Calculated properties

formula	symmetry	case	method	remark	calculated band gap [eV]
InAsF$_{6}$	R-3, rhombohedral	(11-20) face, 15.2 Å film	TM	-	3.67
TiIrCoAl	P4mm, tetragonal	(110) face, 4.3 Å film	HSE03	-	0.00
Cr$_{2}$Se$_{2}$ClI	Pmm2, orthorhombic	-	r2SCAN+rVV10	doubtful	0.42
MgHg$_{3}$SeTe$_{3}$	R3m, rhombohedral	(11-20) face, 11.3 Å film	HSE06	-	1.31
VNi2Ga	I4/mmm	(100) surface, 5.9 Å film	HSEsol	-	0.00
Ba$_{2}$CdB$_{2}$O$_{6}$	C2/m, monoclinic	(100) face, 4.2 Å film	HSE03	-	3.20
Sn$_{4}$MgZnO$_{6}$	Pm, monoclinic	-	HSE06	-	1.89
MgZn$_{5}$S$_{2}$Se$_{4}$	Cm, monoclinic	-	r2SCAN	-	2.17